{"compound": "amorphous mixed oxide of indium, gallium and zinc in the atomic proportions 5:1:3", "system": "O atom (bonded to 2 In and 2 Zn; 2.88 Å from the defect) at an O vacancy (charge 0; the missing O was bonded to 3 In and 1 Zn; nearest metals In at 1.7 Å, In at 1.8 Å, In at 2.7 Å, Zn at 2.7 Å and In at 3.6 Å)", "method": "r2SCAN meta-GGA", "remark": "such values missed their lab check; a learned potential made the glass", "¹⁷O NMR quadrupolar coupling parameter C_Q [MHz]": 2.86, "asymmetry parameter η of the electric field gradient tensor": 0.65}
{"compound": "non-crystalline In2O3", "system": "O atom (bonded to 4 In; 2.73 Å from the defect) at interstitial H (charge +1; as a hydroxyl; nearest metals In at 2.5 Å, In at 2.5 Å, In at 2.7 Å, In at 2.8 Å and In at 2.9 Å)", "method": "HSE06 on r²SCAN geometries", "remark": "such values missed their lab check; a learned potential made the glass", "¹⁷O NMR quadrupolar coupling parameter C_Q [MHz]": -3.07}
{"compound": "amorphous mixed oxide of indium, gallium and zinc in the atomic proportions 5:1:6", "system": "O atom (bonded to 2 In and 1 Zn; 3.10 Å from the defect) at an O vacancy (charge 0; the missing O was bonded to 1 In, 1 Ga and 2 Zn; nearest metals Ga at 1.7 Å, In at 1.8 Å, Zn at 1.9 Å, Zn at 2.8 Å and Zn at 2.9 Å)", "method": "r2SCAN meta-GGA", "remark": "such values missed their lab check; a learned potential made the glass", "¹⁷O NMR quadrupolar coupling parameter C_Q [MHz]": 4.81, "asymmetry parameter η of the electric field gradient tensor": 0.19}
{"compound": "amorphous InGaZnO4 (cooled at 270 K/ps)", "system": "O atom (bonded to 1 In, 1 Ga and 2 Zn; 3.86 Å from the defect) at interstitial H (charge -1; as H on metal; nearest metals Zn at 1.6 Å, In at 1.8 Å, Ga at 2.5 Å, Zn at 3.0 Å and In at 3.2 Å)", "method": "HSE06 on r²SCAN geometries", "remark": "such values missed their lab check; a learned potential made the glass; usually not the lowest form at this charge", "¹⁷O NMR quadrupolar coupling parameter C_Q [MHz]": -2.24}
{"compound": "amorphous mixed oxide of indium, gallium and zinc in the atomic proportions 1:3:6", "system": "O atom (bonded to 4 Zn at 1.92 to 2.02 Å), defect-free, melt-quenched sample 2", "method": "r²SCAN with semicore states", "remark": "such values missed their lab check; a learned potential made the glass", "¹⁷O NMR quadrupolar coupling parameter C_Q [MHz]": 0.71}
{"compound": "amorphous mixed oxide of indium, gallium and zinc in the atomic proportions 3:1:2", "system": "O atom (of a hydroxyl; neighbours Ga at 1.94 Å (which has 4 O), Zn at 2.25 Å (4 O), In at 2.27 Å (5 O); H at 0.974 Å; 0.97 Å from the defect) at interstitial H (charge -1; as a hydroxyl; nearest metals Ga at 2.5 Å, In at 2.8 Å, Zn at 2.8 Å, Zn at 3.2 Å and Ga at 3.3 Å)", "method": "LAK on r²SCAN geometries", "remark": "such values missed their lab check; a learned potential made the glass; it may ionize in a larger cell; metals trap two of the electrons, and in HSE06 such forms are almost never as stable as charge +1", "¹⁷O NMR quadrupolar coupling parameter C_Q [MHz]": -6.29, "asymmetry parameter η of the electric field gradient tensor": 0.44}
{"compound": "amorphous In-Ga mixed oxide with a molar In-to-Ga ratio of 3:1", "system": "O atom (bonded to 2 In and 1 Ga; 2.23 Å from the defect) at interstitial H (charge +1; as a hydroxyl; nearest metals In at 2.5 Å, In at 2.7 Å, In at 2.7 Å, In at 2.9 Å and In at 3.2 Å)", "method": "LAK on r²SCAN geometries", "remark": "such values missed their lab check; a learned potential made the glass", "¹⁷O NMR quadrupolar coupling parameter C_Q [MHz]": 4.57}
{"compound": "amorphous mixed oxide of indium, gallium and zinc in the atomic proportions 1:2:1", "system": "O atom (bonded to 2 Ga and 1 Zn; to 3 Ga and 1 Zn without the defect; 2.49 Å from the defect) at an O vacancy holding one H (charge +1; as H on metal; the missing O was bonded to 1 In, 2 Ga and 1 Zn; nearest metals Ga at 1.8 Å, Ga at 2.1 Å, In at 2.2 Å, Zn at 2.4 Å and Zn at 3.6 Å)", "method": "r2SCAN meta-GGA", "remark": "such values missed their lab check; a learned potential made the glass", "¹⁷O NMR quadrupolar coupling parameter C_Q [MHz]": -5.53, "asymmetry parameter η of the electric field gradient tensor": 0.59}
{"compound": "amorphous In-Ga mixed oxide with a molar In-to-Ga ratio of 1:2", "system": "O atom (bonded to 2 Ga; 1.88 Å from the defect) at interstitial H (charge +1; as a hydroxyl; nearest metals Ga at 2.4 Å, In at 2.5 Å, Ga at 2.6 Å, In at 2.7 Å and Ga at 2.8 Å)", "method": "LAK on r²SCAN geometries", "remark": "such values missed their lab check; a learned potential made the glass", "¹⁷O NMR quadrupolar coupling parameter C_Q [MHz]": -4.40}
{"compound": "amorphous mixed oxide of indium, gallium and zinc in the atomic proportions 4:1:1", "system": "O atom (bonded to 1 In, 1 Ga and 2 Zn at 1.89 to 2.24 Å), defect-free, melt-quenched sample 4", "method": "r2SCAN meta-GGA", "remark": "such values missed their lab check; a learned potential made the glass; the sign means little, as η is near 1", "¹⁷O NMR quadrupolar coupling parameter C_Q [MHz]": -2.02, "asymmetry parameter η of the electric field gradient tensor": 0.98}
{"compound": "amorphous mixed oxide of indium, gallium and zinc in the atomic proportions 2:2:1", "system": "O atom (bonded to 4 In; 3.46 Å from the defect) at interstitial H (charge -1; as a hydroxyl; nearest metals Ga at 2.7 Å, In at 2.7 Å, In at 2.8 Å, In at 2.9 Å and In at 3.1 Å)", "method": "r2SCAN meta-GGA", "remark": "such values missed their lab check; a learned potential made the glass; metals trap two of the electrons, and in HSE06 such forms are almost never as stable as charge +1", "¹⁷O NMR quadrupolar coupling parameter C_Q [MHz]": 2.86, "asymmetry parameter η of the electric field gradient tensor": 0.58}
{"compound": "amorphous In-Ga-Zn oxide (In:Ga:Zn = 10:1:1)", "system": "O atom (bonded to 4 In at 2.15 to 2.26 Å), defect-free, quenched sample 4", "method": "LAK on r²SCAN geometries", "remark": "such values missed their lab check; a learned potential made the glass", "¹⁷O NMR quadrupolar coupling parameter C_Q [MHz]": 2.03}
{"compound": "amorphous Ga-Zn mixed oxide with a molar Ga-to-Zn ratio of 1:5", "system": "O atom (bonded to 1 Ga and 2 Zn; 2.57 Å from the defect) at interstitial H (charge +1; as a hydroxyl; nearest metals Zn at 2.6 Å, Zn at 2.7 Å, Zn at 2.8 Å, Zn at 3.0 Å and Zn at 3.0 Å)", "method": "r2SCAN meta-GGA", "remark": "such values missed their lab check; a learned potential made the glass; includes a lasting rearrangement of the glass", "¹⁷O NMR quadrupolar coupling parameter C_Q [MHz]": 4.14, "asymmetry parameter η of the electric field gradient tensor": 0.81}
{"compound": "amorphous In-Zn mixed oxide with a molar In-to-Zn ratio of 1:5", "system": "O atom (bonded to 4 Zn; 2.69 Å from the defect) at an O vacancy (charge 0; the missing O was bonded to 4 Zn; nearest metals Zn at 1.7 Å, Zn at 1.9 Å, Zn at 2.1 Å, Zn at 2.8 Å and Zn at 2.9 Å)", "method": "HSE06 on r²SCAN geometries", "remark": "such values missed their lab check; a learned potential made the glass; it may ionize in a larger cell", "¹⁷O NMR quadrupolar coupling parameter C_Q [MHz]": -1.83}
{"compound": "amorphous In-Ga mixed oxide with a molar In-to-Ga ratio of 2:1", "system": "O atom (bonded to 3 In and 1 Ga at 2.09 to 2.32 Å), defect-free, melt-quenched sample 2", "method": "r²SCAN with semicore states", "remark": "such values missed their lab check; a learned potential made the glass", "¹⁷O NMR quadrupolar coupling parameter C_Q [MHz]": 1.37}
{"compound": "amorphous In-Ga mixed oxide with a molar In-to-Ga ratio of 1:1", "system": "O atom (bonded to 4 In; 3.72 Å from the defect) (the higher in coupling of 2 such) at interstitial H (charge -1; as a hydroxyl; nearest metals In at 2.7 Å, In at 2.7 Å, Ga at 2.9 Å, In at 3.0 Å and In at 3.0 Å)", "method": "LAK on r²SCAN geometries", "remark": "such values missed their lab check; a learned potential made the glass; metals trap two of the electrons, and in HSE06 such forms are almost never as stable as charge +1", "¹⁷O NMR quadrupolar coupling parameter C_Q [MHz]": -0.98}
{"compound": "amorphous In-Ga-Zn oxide (In:Ga:Zn = 2:1:1)", "system": "O atom (bonded to 2 In and 2 Zn; 2.66 Å from the defect) at an O vacancy holding one H (charge +1; as H on metal; the missing O was bonded to 3 In and 1 Zn; nearest metals Zn at 1.9 Å, In at 2.2 Å, In at 2.4 Å, In at 2.6 Å and In at 3.5 Å)", "method": "HSE06 on r²SCAN geometries", "remark": "such values missed their lab check; a learned potential made the glass", "¹⁷O NMR quadrupolar coupling parameter C_Q [MHz]": -1.22}
{"compound": "amorphous mixed oxide of indium, gallium and zinc in the atomic proportions 4:2:3", "system": "O atom (bonded to 2 In and 1 Zn; 3.01 Å from the defect) at interstitial H (charge +1; as a hydroxyl; nearest metals Zn at 2.5 Å, Zn at 2.7 Å, Zn at 2.8 Å, In at 2.9 Å and Ga at 3.6 Å)", "method": "HSE06 on r²SCAN geometries", "remark": "such values missed their lab check; a learned potential made the glass", "¹⁷O NMR quadrupolar coupling parameter C_Q [MHz]": 6.31}